{"formula": "hydroxylated α-Al2O3(0001), with 15.3 bridging OH per nm²", "case": "loss peak (mostly the antisymmetric deformation of CH3 bonded to Si) in the infrared difference spectrum (after less before, reacting groups only, field normal to the surface, 20 cm-1 line width) of the step O-SiMe3* + Al2Me6 → O-Al2Me5* + SiMe4 (earlier: SiMe3(NMe2) binds at O-H and loses NMe2 as HNMe2), 1.4 nm² cell", "xc": "r²SCAN+rVV10", "remark": "such values missed their lab check in r2SCAN+rVV10; the product may have lower forms", "wave number (harmonic) [cm-1]": 1490}
{"formula": "m-hafnia", "case": "complex of interstitial H and a Ti atom occupying a Hf lattice site (H_i–Ti_Hf), net spin 0 μB at charge -1 and 1 μB at charge -2, in a metastable form at charge -2", "xc": "HISS", "remark": "one charge is never the lowest (negative U); the pair isn't bound at some charges; such values missed their lab check", "vertical emission energy for recombination of a conduction band electron with the defect in charge state -1 [eV]": 0.49, "E_abs for electron photoemission to the conduction band from q = -2 (vertical) [eV]": 3.65}